Task: estimate the DFT-PBEsol result for Cd5MgTe6 in C222, orthorhombic ([010], [001] shear strain component = +3%) (remark: without LO-TO splitting).
Answer: highest phonon wavenumber at q = 0 (without LO–TO splitting) 248 cm-1

Q: What does DFT-r2SCAN give for Ba4RhAsBrCl in P2/m?
A: The min. Rh–1NN distance is 3.056 angstrom and the longest Rh bond length in the first coordination shell is 3.124 angstrom.

Task: estimate the r2SCAN+D3(BJ) result for ZrTiTe4 in P2/m (+3.6% shear strain between [010] and [100]) (remark: doubtful).
Answer: average DOS within approximately ±0.2 eV of the Fermi level 0.304 states/eV per atom

Task: estimate the DFT-PBEsol result for La4Se3SCl4 in Pm, monoclinic ((001) in-plane biaxial strain of -1.2%) (remark: without LO-TO splitting).
Answer: highest phonon wavenumber at q = 0 (without LO–TO splitting) 248 cm-1

Task: estimate the DFT-r2SCAN result for BaLa2InN in P4/mmm.
Answer: average DOS within approximately ±0.2 eV of the Fermi level 0.642 states/eV per atom, Drude ħω_p (rms average over x, y and z) 2.446 eV, ωp (basal plane) 2.484 eV, (ρλ)_avg over directions 31.58 10⁻¹⁶ Ω m² and ρλ along the c-axis 33.88 10⁻¹⁶ Ω m²

Task: estimate the DFT-r2SCAN result for SnCd4Se2Te3 in R3m.
Answer: formation energy per atom -0.47 eV per atom

Q: What does PET-OMat-S+D3(BJ) (machine-learned potential) give for cesium selenide in Fm-3m, cubic?
A: The cell volume per atom is 49.2 Å^3/atom.

Task: estimate the DFT-PBEsol result for ZrNbMo in P3m1 (remark: without LO-TO splitting).
Answer: highest phonon wavenumber at q = 0 (without LO–TO splitting) 182 cm-1